Task: estimate the DFT (r2SCAN) result for LiGdAg7Hg16Ga7S32 [P-42m] (remark: the magnetic order is undecided).
Answer: magnetic moment 0.11 μB per atom